DFT results

| Compound | Symmetry | Theory | Range-separation parameter μ [Å⁻¹] |
|---|---|---|---|
| Cd<sub>2</sub>Si(P<sub>2</sub>O<sub>7</sub>)<sub>2</sub> | C2/c | a fit to the RPA's screening (on r2SCAN's bands) | 1.38 |
| La<sub>6</sub>Ga<sub>11</sub>TaO<sub>28</sub> | C2 | a fit to the RPA's screening (on r2SCAN's bands) | 1.39 |
| Sr4Hf3GeO12 | P-1 | a fit to the RPA's screening (on r2SCAN's bands) | 1.44 |
| Ag<sub>2</sub>CdSiTeSe<sub>3</sub> | Cm | a fit to the RPA's screening (on r2SCAN's bands) | 1.20 |
| HfOS | P2<sub>1</sub>3 | a fit to the RPA's screening (on r2SCAN's bands) | 1.41 |
| Ag<sub>2</sub>ZnIn<sub>2</sub>S<sub>5</sub> | C222<sub>1</sub> | a fit to the RPA's screening (on r2SCAN's bands) | 1.24 |
| Na<sub>2</sub>CdS<sub>2</sub> | P3m1 | a fit to the RPA's screening (on r2SCAN's bands) | 1.19 |
| BeGeN<sub>2</sub> | Pca2<sub>1</sub> | a fit to the RPA's screening (on r2SCAN's bands) | 1.46 |
| MgIn<sub>2</sub>S<sub>4</sub> | P4<sub>1</sub>22 | a fit to the RPA's screening (on r2SCAN's bands) | 1.24 |
| ordered MgSnSb<sub>1.5</sub>P<sub>0.5</sub> | C2 | a fit to the RPA's screening (on r2SCAN's bands) | 1.10 |
| Cs<sub>2</sub>Cd<sub>3</sub>Te<sub>4</sub> | Ibam | a fit to the RPA's screening (on r2SCAN's bands) | 1.13 |
| Pb<sub>2</sub>WO<sub>5</sub> | C2/m | a fit to the RPA's screening (on r2SCAN's bands) | 1.27 |